{"compound": "InAsO3", "space_group": "R3m, No. 160", "method": "HSE06+BSE", "Eb^exc of the direct-exciton ground state [eV]": 0.480, "589 nm refractive index with excitonic contributions included": 2.037}
{"compound": "ScInN2", "space_group": "R-3m, No. 166", "method": "mTASK", "reciprocal of the direction-averaged inverse hole effective mass [m_0]": 0.408}